Computed values

| compound | space group | case | functional | remark | result | experiment |
|---|---|---|---|---|---|---|
| Nb2RuMo | P4/mmm | - | PET-OMat-S (machine-learned potential) | - | shear modulus (Hill average) 83.72 GPa; Young's modulus (Hill average) 222.8 GPa; elastic constant C11 363.7 GPa; elastic constant C12 162.3 GPa; elastic constant C13 133.8 GPa; elastic constant C33 389.8 GPa | - |
| Ba2SnO4 (dibarium stannate) | Fddd | - | rigid-ion Morse (force field) | - | shear modulus (Hill average) 10.83 GPa; Young's modulus (Hill average) 30.16 GPa; Poisson's ratio (Hill average) 0.393; longitudinal speed of sound in a polycrystal 3.429 km/s; transverse speed of sound in a polycrystal 1.442 km/s; elastic Debye temperature 176.5 K | - |
| Co10Au2In3Bi | Pmmm | - | MACE-MPA-0 (machine-learned potential) | - | shear modulus (Hill average) 54.42 GPa; Young's modulus (Hill average) 145.2 GPa; Poisson's ratio (Hill average) 0.334; longitudinal speed of sound in a polycrystal 4.429 km/s; transverse speed of sound in a polycrystal 2.210 km/s; elastic Debye temperature 304.1 K | - |
| C6H4Br2O2S | Pc | - | rVV10 | - | shear modulus (Hill average) 6.49 GPa; Young's modulus (Hill average) 16.88 GPa; Poisson's ratio (Hill average) 0.301 | - |
| InGa3Al4Sb8 | R3m | - | MACE-MPA-0+D3(BJ) (machine-learned potential) | - | shear modulus (Hill average) 23.99 GPa; Young's modulus (Hill average) 62.93 GPa; elastic constant C11 94.27 GPa; elastic constant C12 39.12 GPa; elastic constant C13 32.86 GPa; elastic constant C33 102.9 GPa | - |
| ZrFe2Sn | Fm-3m | - | GGA-PBEsol | - | shear modulus (Hill average) 106.8 GPa; Young's modulus (Hill average) 269.7 GPa; elastic constant C11 334.9 GPa; elastic constant C12 117.0 GPa; elastic constant C44 105.3 GPa; Poisson's ratio (Hill average) 0.263 | - |
| LaInHgS3 | Cmcm | - | GGA-PBEsol | - | shear modulus (Hill average) 12.78 GPa; Young's modulus (Hill average) 33.59 GPa; Poisson's ratio (Hill average) 0.314; longitudinal speed of sound in a polycrystal 2.894 km/s; transverse speed of sound in a polycrystal 1.506 km/s | - |
| ordered Ge0.5Sn0.5S0.5Te0.5 | P2/m | - | PET-OMAD-S (machine-learned potential) | - | shear modulus (Hill average) 26.43 GPa; Young's modulus (Hill average) 68.69 GPa; Poisson's ratio (Hill average) 0.299; longitudinal speed of sound in a polycrystal 3.962 km/s; transverse speed of sound in a polycrystal 2.120 km/s; elastic Debye temperature 241.8 K | - |
| SrAg2GeS3Se | P21 | - | PET-MAD-S 1.6 (machine-learned potential) | - | shear modulus (Hill average) 16.31 GPa; Young's modulus (Hill average) 43.21 GPa; highest zone-centre vibration of the computed cell 376.0 cm⁻¹; energy relative to the P1 order -0.840 meV/atom; Poisson's ratio (Hill average) 0.325; longitudinal speed of sound in a polycrystal 3.589 km/s | - |
| Ni2GaS4 | Fd-3m | - | MACE-MPA-0 (machine-learned potential) | - | shear modulus (Hill average) 34.65 GPa; Young's modulus (Hill average) 91.87 GPa; elastic constant C11 120.0 GPa; elastic constant C12 71.67 GPa; elastic constant C44 44.16 GPa; Poisson's ratio (Hill average) 0.326 | - |
| TaMn4Au | F-43m | - | MACE-MPA-0 (machine-learned potential) | - | shear modulus (Hill average) 77.44 GPa; Young's modulus (Hill average) 203.0 GPa; elastic constant C11 279.9 GPa; elastic constant C12 127.7 GPa; elastic constant C44 78.34 GPa; Poisson's ratio (Hill average) 0.310 | - |
| Ti2CoPt2CuAl2 | P-4m2 | - | PET-OMat-S (machine-learned potential) | not the ground state | shear modulus (Hill average) 30.24 GPa; Young's modulus (Hill average) 85.50 GPa; elastic constant C11 259.7 GPa; elastic constant C12 80.89 GPa; elastic constant C13 156.2 GPa; elastic constant C33 181.1 GPa | - |
| NiAu5 | P2/m | - | MACE-MPA-0 (machine-learned potential) | - | shear modulus (Hill average) 27.59 GPa; Young's modulus (Hill average) 77.69 GPa; Poisson's ratio (Hill average) 0.408; longitudinal speed of sound in a polycrystal 3.223 km/s; transverse speed of sound in a polycrystal 1.271 km/s; elastic Debye temperature 167.1 K | - |
| SrI2 (strontium diiodide) | R-3m | - | DFT-LDA | - | shear modulus (Hill average) 7.20 GPa; Young's modulus (Hill average) 18.95 GPa; elastic constant C11 27.13 GPa; elastic constant C12 11.89 GPa; elastic constant C13 13.36 GPa | - |
| PtSi (platinum monosilicide) | P63/mmc | on the lattice of PtGe | PET-OMat-S (machine-learned potential) | - | shear modulus (Hill average) 42.15 GPa; Young's modulus (Hill average) 111.4 GPa; elastic constant C11 155.1 GPa; elastic constant C12 83.74 GPa; elastic constant C13 41.29 GPa; elastic constant C33 315.9 GPa | - |
| CO2 (carbon dioxide) | P42/mnm | - | optB86b-vdW | - | shear modulus (Hill average) 3.98 GPa; Young's modulus (Hill average) 10.47 GPa; elastic constant C11 10.10 GPa; elastic constant C12 8.90 GPa; elastic constant C13 8.20 GPa | CO2 (solid, Pa-3): Young's modulus = 13.12 GPa (80 K) |
| EuNiSnGe2 | I4mm | - | SevenNet-l3i5 (machine-learned potential) | - | shear modulus (Hill average) 18.50 GPa; Young's modulus (Hill average) 51.27 GPa; elastic constant C11 107.0 GPa; elastic constant C12 58.51 GPa; elastic constant C13 60.31 GPa; elastic constant C33 100.7 GPa | - |
| In2AlP2Sb | P-3m1 | - | PET-OMat-S (machine-learned potential) | - | shear modulus (Hill average) 25.16 GPa; Young's modulus (Hill average) 67.03 GPa; elastic constant C11 104.3 GPa; elastic constant C12 55.40 GPa; elastic constant C13 43.98 GPa; elastic constant C33 104.3 GPa | - |
| antiperovskite Ca3SnO | - | - | optB88-vdW | - | shear modulus (Hill average) 49.31 GPa; Young's modulus (Hill average) 115.6 GPa; elastic constant C11 117.3 GPa; elastic constant C12 29.50 GPa; elastic constant C44 53.27 GPa; Poisson's ratio (Hill average) 0.172 | - |
| ScMnGe | P4/nmm | - | GGA-PBEsol | - | shear modulus (Hill average) 65.57 GPa; Young's modulus (Hill average) 165.9 GPa; elastic constant C11 173.9 GPa; elastic constant C12 106.8 GPa; elastic constant C13 71.77 GPa; elastic constant C33 210.2 GPa | - |
| La2PbI2 | R-3m | - | PET-OMat-S+D3(BJ) (machine-learned potential) | - | shear modulus (Hill average) 10.30 GPa; Young's modulus (Hill average) 26.53 GPa; elastic constant C11 38.23 GPa; elastic constant C12 11.03 GPa; elastic constant C13 15.07 GPa; elastic constant C33 29.28 GPa | - |
| ZnAl2O4 | P-42m | on the lattice of CdAl2O4 | GGA-PBEsol | - | shear modulus (Hill average) 44.22 GPa; Young's modulus (Hill average) 111.3 GPa; elastic constant C11 118.8 GPa; elastic constant C12 92.35 GPa; elastic constant C13 36.22 GPa | unstrained ZnAl2O4 (gahnite, Fd-3m): shear modulus = 95.1 GPa (Voigt-Reuss-Hill average, Brillouin scattering); unstrained ZnAl2O4 (spinel, Fd-3m): Young's modulus = 242 GPa (ceramic, fully dense) |
| Cd3SbI3 | Pm | - | MACE-MPA-0 (machine-learned potential) | - | shear modulus (Hill average) 5.39 GPa; Young's modulus (Hill average) 13.99 GPa; Poisson's ratio (Hill average) 0.297; longitudinal speed of sound in a polycrystal 2.020 km/s; transverse speed of sound in a polycrystal 1.085 km/s; elastic Debye temperature 102.6 K | - |
| Ti8Co6PdPt | P2/m | - | SevenNet-l3i5 (machine-learned potential) | - | shear modulus (Hill average) 27.40 GPa; Young's modulus (Hill average) 77.53 GPa; Poisson's ratio (Hill average) 0.415; longitudinal speed of sound in a polycrystal 4.930 km/s; transverse speed of sound in a polycrystal 1.883 km/s; elastic Debye temperature 264.2 K | - |